Formula & Symmetry & Method & Result \\
\hline
Al$_2$FeLu & No. 63 & r2SCAN & rigidity modulus 55 GPa; Young's modulus of elasticity 137 GPa \\
Pd$_5$CoSiB & No. 26 & r2SCAN & incompressibility 181 GPa \\